DFT results

We ran DFT (PBEsol) on a (100) slab of Ca2Pt2In (space group C2/c) (9.7 Å thin film) and found that its D(E) averaged from about 0.2 eV below to about 0.2 eV above EF is 0.521 states/eV per atom.
We ran DFT (r2SCAN) on a (10-10) slab of ZrNiAl (space group P-62m) (11.8 Å thin film) and found that its D(E) averaged from about 0.2 eV below to about 0.2 eV above EF is 0.619 states/eV per atom.
We ran hybrid DFT (HSE06) on a (100) slab of Sr4Sn2Bi5 (space group P2/m) (16.0 Å thin film) (remark: doubtful) and found that its D(E) averaged from about 0.2 eV below to about 0.2 eV above EF is 0.528 states/eV per atom.
We ran rVV10 on MgSc2Br6 (space group C2/m) and found that its D(E) averaged from about 0.2 eV below to about 0.2 eV above EF is 0.676 states/eV per atom, its VRH shear modulus G is 13.23 GPa, its aggregate Young's modulus Y (VRH) is 33.67 GPa and its ν_VRH is 0.273.
We ran DFT (r2SCAN) on a (100) slab of La3Pt3Ni (space group Imm2) (6.0 Å thin film) and found that its D(E) averaged from about 0.2 eV below to about 0.2 eV above EF is 0.832 states/eV per atom.
When IrIn2 (space group I4/mcm) is calculated with HSE03+SOC, the D(E) averaged from about 0.2 eV below to about 0.2 eV above EF is 0.411 states/eV per atom.
When Pt7Ag2 (space group P-31m) is calculated with WC, the D(E) averaged from about 0.2 eV below to about 0.2 eV above EF is 1.187 states/eV per atom.
We ran DFT (r2SCAN) on a (100) slab of Pt2CuGa (space group I4/mmm) (7.9 Å thin film) and found that its D(E) averaged from about 0.2 eV below to about 0.2 eV above EF is 0.388 states/eV per atom.
We ran optB88-vdW on a (100)-oriented film of Nb8V2Mo (slab thickness of about 8 Å, indexed in the ordered cell, V atoms nearest the surface replaced with W) (remark: doubtful) and found that its D(E) averaged from about 0.2 eV below to about 0.2 eV above EF is 0.991 states/eV per atom.
We ran DFT-LDA on Sc2SiS (space group R-3m) and found that its D(E) averaged from about 0.2 eV below to about 0.2 eV above EF is 0.333 states/eV per atom and its Fermi velocity averaged over the Fermi surface is 4.160 10⁵ m/s.
When a (100) slab of LaIrGe2Si (space group I4mm) (8.8 Å thin film) is calculated with vdW-DF2, the D(E) averaged from about 0.2 eV below to about 0.2 eV above EF is 0.529 states/eV per atom.
When the (100) surface of Sc2Cr2CSi2 (space group C2/m) (12.7 Å film) is calculated with vdW-DF-cx, the D(E) averaged from about 0.2 eV below to about 0.2 eV above EF is 0.590 states/eV per atom, the spin polarization near the Fermi level is 12.80 % and the maximum local spin moment is 2.914 Bohr magnetons.
We ran hybrid DFT (HSE06) on a (11-20) slab of V2AlN (space group P63/mmc) (4.3 Å thin film) and found that its D(E) averaged from about 0.2 eV below to about 0.2 eV above EF is 0.143 states/eV per atom.
When a (10-10) slab of Pd5Ni (space group R32) (4.0 Å thin film) is calculated with hybrid DFT (HSE06), the D(E) averaged from about 0.2 eV below to about 0.2 eV above EF is 0.428 states/eV per atom, the spin polarization near the Fermi level is -37.51 % and the maximum local spin moment is 1.608 Bohr magnetons.
When the (100) surface of U2Co2In (space group P4/mbm) (11.0 Å film) is calculated with DFT-LDA, the D(E) averaged from about 0.2 eV below to about 0.2 eV above EF is 1.996 states/eV per atom, the spin polarization near the Fermi level is 25.55 % and the maximum local spin moment is 1.575 Bohr magnetons.
When a (100)-oriented film of NbPt3 (~9 Å thick, outermost Pt replaced by Pd) is calculated with WC, the D(E) averaged from about 0.2 eV below to about 0.2 eV above EF is 0.779 states/eV per atom.
We ran DFT (r2SCAN) on a (11-20) film of LaYCu2Si2 (about 8 Å thick (on the ordered crystal's own axes)) and found that its D(E) averaged from about 0.2 eV below to about 0.2 eV above EF is 0.318 states/eV per atom.
When BaLa2Co (space group P-3m1) is calculated with AM05, the D(E) averaged from about 0.2 eV below to about 0.2 eV above EF is 1.045 states/eV per atom and the Fermi velocity averaged over the Fermi surface is 2.548 10⁵ m/s.
When a (100) slab of MgNiP (space group P4/nmm) (9.4 Å thin film) is calculated with DFT-LDA, the D(E) averaged from about 0.2 eV below to about 0.2 eV above EF is 0.592 states/eV per atom.
When a (100) slab of NbWMo4 (space group Cmm2) (4.7 Å thin film) is calculated with rev-vdW-DF2, the D(E) averaged from about 0.2 eV below to about 0.2 eV above EF is 1.076 states/eV per atom.
When the (100) surface of LaRuNAs (space group P4/nmm) (8.1 Å film) is calculated with BLYP, the D(E) averaged from about 0.2 eV below to about 0.2 eV above EF is 0.356 states/eV per atom.
We ran DFT (PBEsol) on a (001) slab of LaZrTe3 (space group C2/m) (9.4 Å thin film) and found that its D(E) averaged from about 0.2 eV below to about 0.2 eV above EF is 0.571 states/eV per atom.
We ran DFT (r2SCAN) on the (10-10) surface of CoNi3 (space group R-3m) (5.6 Å film) and found that its D(E) averaged from about 0.2 eV below to about 0.2 eV above EF is 1.059 states/eV per atom, its spin polarization near the Fermi level is -72.28 % and its maximum local spin moment is 2.090 Bohr magnetons.
When a (110) slab of TiNb2Mo3 (space group P4/mmm) (6.7 Å thin film) is calculated with BEEF-vdW (remark: doubtful), the D(E) averaged from about 0.2 eV below to about 0.2 eV above EF is 1.143 states/eV per atom.